Formula, Space group, System, Method, Remark, Result
Ti2CN, P-3m1, -, GGA-PBEsol, -, density of states within about 0.2 eV of the Fermi level 0.437 states/eV per atom; mean Fermi velocity 3.670 10⁵ m/s
Li4AgBr5, I4/mmm, at 0.5 GPa, B3LYP, -, calculated band gap 3.3 eV
Hf2Si3C5, R3m, -, DFT-LDA, doubtful: it includes the strain energy of another functional's geometry, formation energy 0.0 eV per atom
trigonal Te, -, +1% uniaxial strain along [11-20], PBE+D3, -, "energy relative to the unstrained cell 0.297 meV/atom; uniaxial stress, positive in tension 0.277 GPa"
tetragonal Mg5S3Se2, "I-4m2, no. 119", -, GGA-PBEsol, -, formation energy -1.3 eV per atom
hexagonal CuCo2Ni, "P-6m2, no. 187", -, PET-OMat-S (machine-learned potential), -, volume 11 Å³ per atom
PbSb2O6-type CaSb2O6, "P-31m, no. 162", +2.4% biaxial strain in the (10-10) plane, CHGNet 0.3.0 (machine-learned potential), -, "energy relative to the unstrained cell 6.207 meV/atom; mean in-plane stress, positive in tension 2.900 GPa"
hexagonal TaMn6Al3As3, "P-6m2, no. 187", -, GGA-PBEsol, -, density of states within about 0.4 eV of the Fermi level 0.677 states/eV per atom; spin polarisation near the Fermi level 6.52 %; largest spin moment on one atom 1.950 μB
monoclinic RhCoCu4Al6, "P2/m, no. 10", -, DFT-LDA, -, volume 13 Å³ per atom
rhombohedral MgOsP2, "R3m, no. 160", -, DFT-LDA, -, density of states within about 0.2 eV of the Fermi level 0.910 states/eV per atom; mean Fermi velocity 3.194 10⁵ m/s
rhombohedral PbNi3SnS2, "R-3m, no. 166", -, rSCAN, doubtful: it includes the strain energy of another functional's geometry, formation energy -0.4 eV per atom
TlBr, -, ultrathin sheet, HSE06@PBE, -, calculated smallest direct gap 3.792 eV